Computed values

Compound & Space group & System & Functional & Remark & Result \\
\hline
hexagonal Er5Ge3C & P6_3/mcm, hexagonal & - & r²SCAN, for the best-conducting or the mean polarisation & above a zero of ε1 at 0.77 eV that is too damped to count & energy of the lowest plasmon for the best-conducting or the mean polarisation 15.70 eV \\
monoclinic Zr-Co-In-Sn compound Zr4Co2In3Sn2 & P2/m, monoclinic & - & r2SCAN meta-GGA & - & bulk modulus 99 GPa \\
rhombohedral Sb4S3 & R-3m, rhombohedral & - & r²SCAN+D4 & - & bulk modulus 32 GPa \\
tetragonal thulium cobalt germanide TmCo2Ge2 & I4/mmm, tetragonal & - & r2SCAN meta-GGA & - & density 9.38 g/cm³; energy above competing phases -55 meV/atom; states at Fermi level 0.34 per eV per atom \\
monoclinic Sc5SiTe5 & C2/m, monoclinic & - & r²SCAN+rVV10 & - & volume 26.1 Å³/atom \\
rhombohedral magnesium nickel oxide MgNi4O8 & R-3m, rhombohedral & temperature: 300, mass of: Mg, mass: 58.7 & Boltzmann equation in the hybrid HSE06, with Mg's mass set to 58.7 & without scattering by spins, k-mesh untested & lattice thermal conductivity along b at 300 K by the Boltzmann equation in HSE06, with one element's mass changed 30.55 W/(m K); lattice thermal conductivity along c at 300 K by the Boltzmann equation in HSE06, with one element's mass changed 8.04 W/(m K) \\
monoclinic Ti-Ta-Mo compound TiTaMo & C2/m, monoclinic & - & Ziman's formula (on r²SCAN's electron-phonon coupling, with PBEsol's spin-orbit correction) & - & rise of the phonon-limited resistivity with temperature at 300 K in r2SCAN, with any correction for spin-orbit coupling 0.371 % per K \\
rhombohedral strontium bismuth telluride SrBi2Te4 & R-3m, rhombohedral & - & DFT (PBEsol) & - & shear modulus 20 GPa; Young's modulus 49 GPa \\